DFT results

InGaZnO$_4$ in P2/m, vacant In site complexed with a N substitutional on O, Ga and Zn ordered in rows, charge +1, spin 1/2, on the In site with 6 O at a mean 2.19 Å and the O site with 1 Ga and 3 In at a mean 2.15 Å, about C1 symmetry, nucleus: In with 6 O at 2.08 to 2.44 Å, 3.32 Å from the atom with the most spin | HSE | C$_Q$(¹¹⁵In): 269 MHz | η$_Q$: 0.57 | Voronoi atomic spin population ρ: 0.009 electrons | s contribution to the site's PAW-sphere spin magnetisation: 0.003 electrons | integrated p spin density inside the atomic PAW sphere: 0.004 electrons | atomic d spin population ρ$_d$ (PAW sphere): 0.002 electrons
GaN, interstitial F atom complexed with an In substitutional on Ga, charge 0, spin 1/2, about C1 symmetry, nucleus: In with 4 N at 2.12 to 2.14 Å, part of the defect, 3.44 Å from the atom with the most spin | r²SCAN on HSE06 geometries (remark: this charge is never the stable one; the sign means little, as η is near 1) | C$_Q$(¹¹⁵In): 83.7 MHz
bixbyite In$_2$O$_3$, Zn substitutional on In complexed with an Al substitutional on In, charge 0, spin 1/2, on the In site with 6 O at a mean 2.18 Å and the In site with 6 O at a mean 2.19 Å, about C1 symmetry, nucleus: In with 6 O at 2.11 to 2.28 Å, 4.69 Å from the atom with the most spin | PBEsol on HSE06 geometries (remark: a lower, rearranged state exists) | C$_Q$(¹¹⁵In): -154 MHz | Voronoi atomic spin population ρ: 0.002 electrons
monoclinic HfO2 in P21/c, In on Hf's site next to Lu on Hf's site, charge -1, spin 1/2, about C1 symmetry, nucleus: In with 7 O at 2.11 to 2.38 Å, part of the defect, 2.28 Å from the atom with the most spin | PBEsol on HSE06 geometries (remark: this charge is never the stable one) | C$_Q$(¹¹⁵In): 89.6 MHz | Voronoi atomic spin population ρ: -0.003 electrons
rutile SnO2 in P42/mnm, F on O's site next to In on Sn's site, charge +1, spin 1/2, about Cs symmetry, nucleus: In with 5 O at 2.06 to 2.29 Å and 1 F at 2.32 Å, part of the defect, 2.29 Å from the atom with the most spin | PBEsol on HSE06 geometries | C$_Q$(¹¹⁵In): 236 MHz | Voronoi atomic spin population ρ: -0.004 electrons
monoclinic Ga$_2$O$_3$, In substitutional on Ga complexed with a Be substitutional on Ga, charge 0, spin 1/2, on the Ga site with 4 O at a mean 1.84 Å and the Ga site with 6 O at a mean 2.00 Å, about C1 symmetry, nucleus: In with 6 O at 2.06 to 2.22 Å, part of the defect, 2.22 Å from the atom with the most spin | r²SCAN on HSE06 geometries | C$_Q$(¹¹⁵In): 177 MHz | Voronoi atomic spin population ρ: -0.005 electrons